DFT results

[HSE06] Ni₂Rh₃ (I4/mmm), neutral nickel-on-rhodium antisite (next to 8 Ni and 4 Rh), nickel-rich, 25 atoms/cell (remark: doubtful: it includes the strain energy of another functional's geometry): defect formation energy = -5.28 eV
[r²SCAN] SrI₄ (P1̄), neutral iodine monovacancy (next to 2 I and 1 Sr), strontium-rich, 30 atoms/cell (remark: doubtful: it includes the strain energy of another functional's geometry): defect formation energy = -0.40 eV
[HSE06] WSTe, neutral tungsten monovacancy (12-fold site) in a sheet, pure-element reservoirs, 36-atom supercell: defect formation energy = 4.44 eV
[HSE06+D3(BJ)] TiTe (P4/nmm), neutral titanium monovacancy, tellurium-rich, 32 atoms/cell (remark: doubtful: it includes the strain energy of another functional's geometry): defect formation energy = -0.23 eV
[MACE-MPA-0 (machine-learned potential)] cubic perovskite CdCsCl₃, neutral hydrogen interstitial, pure-element reservoirs, 35-atom supercell: defect formation energy = 0.26 eV
[LDA] ordered SnS₀.₈Se₁.₂ (P3m1), neutral selenium monovacancy (site 2 of 6), pure-element reservoirs, 45-atom supercell (remark: doubtful: it includes the strain energy of another functional's geometry): defect formation energy = 1.29 eV
[r²SCAN] In₆AsSb₅ (P4mm), neutral indium monovacancy (next to 2 In and 4 Sb), pure-element reservoirs, 24-atom supercell (remark: doubtful: it includes the strain energy of another functional's geometry): defect formation energy = -0.13 eV
[LDA] Hf4S5Se3 (P3m1), neutral S vacancy (site 1 of 5), 36-atom cell, from the pure elements (remark: doubtful: it includes the strain energy of another functional's geometry): defect formation energy = 4.23 eV